Formula, Symmetry, Functional, Computed G0W0 band gap without excitonic effects [eV]
GaAlI4, P21/c, "G0W0@r2SCAN, before the exciton", 5.04
KLiMgTe₂, I4̄m2, "G0W0@r2SCAN, before the exciton", 3.91